DFT results

1. amorphous Al2O3 with 7.2 OH per nm², surface Al atom (bonded to 5 O, and to F of the adsorbate; 2.1 Å below the adsorbate-free surface's top heavy atom) beside intact adsorbed CH2F2, coverage 0.90 per nm²: r²SCAN ΔSCF on r²SCAN+rVV10 geometries (remark: its lab check passed, but had no case like this; one small patch, and a learned potential made the glass; the surface is metastable, as it has a lower form) core-level Al 2p3/2 binding-energy shift (relative to the substrate's own line) 0.91 eV, initial-state part of the Al 2p3/2 shift (relative to the substrate's own line) 0.70 eV, final-state (screening) part of the Al 2p3/2 shift (relative to the substrate's own line) 0.21 eV